DFT results

Compound  Space group  Functional  Volume [Å³ per atom]
Ba2Ge2C3  C2/m, monoclinic  DFT-PBEsol  22.1
CuZnGeO4  P4_122, tetragonal  DFT-HSE06  10.4